Simulation summary

Fe3Rh5 in P4/mmm by DFT (r2SCAN) => formation enthalpy -0.10 eV/atom
Ag2RbF7 in #15, nonmagnetic calculation by DFT (r2SCAN) => formation enthalpy -1.62 eV/atom
TlIBr in #139 by r²SCAN+rVV10 => formation enthalpy -0.62 eV/atom
Pb2Pt3Na in #194 by r²SCAN+rVV10 => formation enthalpy -0.20 eV/atom
PuSBr in Pmmn by r²SCAN+rVV10 => formation enthalpy -2.01 eV/atom
MgNa2GeO4 in #7 by DFT (r2SCAN) => formation enthalpy -2.21 eV/atom
CsAlTe3 in P21/c by r²SCAN+rVV10 => formation enthalpy -0.79 eV/atom
Gd3(OH)3S3·H2O in Cm by r²SCAN+rVV10 => formation enthalpy -2.00 eV/atom
Zr3Al in Pm-3m by DFT (r2SCAN) => formation enthalpy -0.31 eV/atom
KPF6 in P63/m by DFT (r2SCAN) => formation enthalpy -3.01 eV/atom; vs expt.: KPF6 (phase not stated): formation enthalpy = -2337 kJ/mol
LaNiO3 in Pm-3m by DFT (r2SCAN) => formation enthalpy -2.47 eV/atom
Cs2CaF4 in I4/mmm by r²SCAN0 => formation enthalpy -3.54 eV/atom
Mg3V2O5 in P2 by r²SCAN+U => formation enthalpy -2.68 eV/atom
TlZn4RbSb4 in #5, nonmagnetic calculation by DFT (r2SCAN) => formation enthalpy -0.17 eV/atom
FeBaAs2 in #11 by DFT (PBE) => formation enthalpy -0.63 eV/atom
Sc2CaNa2O5 in #8 by hybrid DFT (HSE06) => formation enthalpy -2.94 eV/atom